Simulation summary

TiN(111) with a mixed O/OH termination (O:OH = 2:1) filling all sites of the next N layer, N atom (in C6H16N, which has no bond to the surface; bonded to H and 3 C; donating an H bond to O) of reacted NEt3 (turned into C6H16N (with H from the slab, with no bond to the surface)), 1.08 nm⁻² coverage; RPBE ΔSCF on r2SCAN+rVV10 geometries (remark: not checked against measurements; an idealized termination; other products may be lower; the hole is probably overscreened in this small cell; a charge-transfer final state, so the main line may lie higher); core-level N 1s binding-energy shift (relative to N bonded to 3 C in gaseous NEt3, after adding the adsorbate-free surface's work function): 1.85 eV
wurtzite AlN [P63mc], O on N's site next to interstitial H, charge 0, atom: N with 4 Al at 1.85 to 1.91 Å, 2.3 Å from the defect; r2SCAN ΔSCF (remark: such values missed their lab check); N 1s core-electron binding energy shift (ΔCEBE) relative to the pristine lattice: -0.34 eV; initial-state contribution to the N 1s core-level shift relative to the perfect crystal: -0.34 eV; ΔEB(N 1s) due to final-state effects (vs. the pristine host): 0.00 eV
β-Si3N4 (0001) facet functionalized with NH2 at 6.0/nm² and NH at 6.0/nm², N atom (in C7H14HfN3; bonded to 2 H, N and Hf; donating an H bond to N) of the adsorbed product of the step N-Hf(C5H5)(NMe2)2* + N2H4 → N-Hf(C5H5)(NMe2)(NHNH2)* + HNMe2 (earlier: HfCp(NMe2)3 binds at N-H and loses NMe2 as HNMe2), 0.67 nm⁻² coverage; r2SCAN ΔSCF on r2SCAN+rVV10 geometries (remark: not checked against measurements; the product may have lower forms); N 1s binding energy shift relative to N bonded to 2 H and N in gas-phase N2H4: -1.31 eV; initial-state N 1s CLS vs. N with 2 H and one N as nearest neighbors in N2H4 vapor: 0.83 eV; N 1s final-state shift vs. N with 2 H and one N as nearest neighbors in N2H4 vapor: -2.14 eV
SiO2(101) (α-cristobalite, single SiOH: 4.9 nm⁻²), N atom (in a molecule with no bond to the surface; bonded to H and 2 C; donating an H bond to O) of intact adsorbed imidazole, 0.61 nm⁻² coverage; PBEsol ΔSCF on r2SCAN+rVV10 geometries (remark: not checked against measurements); core-level N 1s binding-energy shift (relative to N bonded to H and 2 C in gaseous imidazole): -0.53 eV
am-InGaZnO4 with a surface OH concentration of 6.9 per nm², N atom (bonded to 2 H and C, and to Ga of the surface; donating an H bond to O) of intact adsorbed aniline, 0.86 nm⁻² coverage; HSE06 ΔSCF on r2SCAN+rVV10 geometries (remark: not checked against measurements; one small patch, and a learned potential made the glass; the surface is metastable, as it has a lower form); ΔEB(N 1s) relative to N bound to 2 H and C in aniline vapor: -0.14 eV
commensurately strained Al0.25Ga0.75N on (0001) GaN, N atom (bonded to 4 Ga at 1.94 to 1.95 Å; 1.0 Å into the GaN from the interface at the N face (000-1) of GaN) in a stack; HSE06 ΔSCF (remark: atoms' shifts narrowly missed their lab check; one small model of the interface; the alloy is an ordered stand-in); ΔEB(N 1s) referenced to the average line position inside the GaN: -0.05 eV
beta-gallium oxide, defect pair of Si on the Ga site and N on the O site, charge 0, on the O site with 4 Ga at 1.87 to 2.07 Å and the Ga site with 4 O at 1.84 to 1.87 Å, atom: N with 1 Si at 1.70 Å and 3 Ga at 1.98 to 2.05 Å, part of the defect; r2SCAN ΔSCF (remark: such values missed their lab check); N 1s core-level binding energy shift relative to substitutional N on the O site in charge state -1: 0.66 eV; initial-state N 1s binding-energy shift with respect to the N_O defect with charge -1: 0.47 eV; N 1s XPS shift due to final-state effects (referenced to nitrogen substituting for oxygen in the -1 charge state): 0.19 eV
hydroxylated monoclinic HfO2(-111), with 2.3 terminal OH and 2.3 bridging OH per nm², N atom (bonded to N and C; accepting an H bond from O) of intact adsorbed benzotriazole, coverage 0.76 per nm²; r2SCAN ΔSCF on r2SCAN+rVV10 geometries (remark: not checked against measurements); core-level N 1s binding-energy shift (relative to N bonded to N and C in gaseous benzotriazole): -0.29 eV; initial-state part of the N 1s shift (relative to N bonded to N and C in gaseous benzotriazole): 1.02 eV; final-state (screening) part of the N 1s shift (relative to N bonded to N and C in gaseous benzotriazole): -1.31 eV
Ru(0001), with a quarter layer of O in hcp hollows (2×2), N atom (bonded to N and O) of intact adsorbed N2O, coverage 0.99 per nm²; PBEsol ΔSCF on r2SCAN+rVV10 geometries (remark: not checked against measurements; at best metastable, as a reacted form is lower); core-level N 1s binding-energy shift (relative to N bonded to N and O in gaseous N2O, after adding the adsorbate-free surface's work function): -4.40 eV
clean α-Al2O3(0001) surface, N atom (bonded to C and W, and to Al of the surface) of intact adsorbed W(NtBu)2(NMe2)2, 0.73 nm⁻² coverage; HSE06 ΔSCF on r2SCAN+rVV10 geometries (remark: not checked against measurements); core-level N 1s binding-energy shift (relative to N bonded to C and W in gaseous W(NtBu)2(NMe2)2): 0.83 eV
silicon, defect pair of N in an interstitial position and As on a lattice site, charge 0, atom: N with 3 Si at 1.71 to 1.80 Å, part of the defect; PBEsol ΔSCF on r2SCAN geometries (remark: such values missed their lab check; one k-point can split like atoms by about 0.3 eV); N 1s core-level binding energy shift relative to substitutional N on the Si site in charge state -1: -0.52 eV
SiO2 on Si3N4, N atom (bonded to 4 Si at 1.82 to 1.89 Å; 4.4 Å from the defect's centre; 1.7 Å into the amorphous Si3N4 from the interface) at an O vacancy (charge +2; 1.4 Å into the amorphous SiO2 from the interface) in a stack; r2SCAN ΔSCF on HSE06 geometries (remark: atoms' shifts narrowly missed their lab check; one small model of the interface); N 1s chemical shift from the average binding energy in the bulk-like region of the amorphous Si3N4 in the absence of the defect: 2.47 eV